[r2SCAN+rVV10] PdSe₂ (001) [Pbca]/Li₃TaO₄ (001) [C2/c]: work of separation = 0.50 J/m², shortest distance across = 2.79 Å, interface dipole = -0.22 eV